* Li3Pt5 in P-6m2: r2SCAN+rVV10 net spin moment 0.00 μ_B/atom
* Ru4Zn2Si3 in I4/mmm, #139: r2SCAN meta-GGA net spin moment 0.00 μ_B/atom
* La2Th2CN3 in R-3m, #166: r2SCAN meta-GGA net spin moment 0.00 μ_B/atom
* Li2HfN2 in P6_3/mmc, #194: r2SCAN meta-GGA net spin moment 0.00 μ_B/atom
* K3SrCaY3Mn4O16 in Pm, #6: r2SCAN meta-GGA (remark: the magnetic order is undecided) net spin moment 0.21 μ_B/atom
* IrSi2 in Pbca: r2SCAN meta-GGA net spin moment 0.00 μ_B/atom
* GdSnI8O23F in P1, #1: r2SCAN+rVV10 (remark: the magnetic order is undecided) net spin moment 0.21 μ_B/atom
* Al2GeO4F2 in P4_2/mnm, #136: r2SCAN meta-GGA net spin moment 0.00 μ_B/atom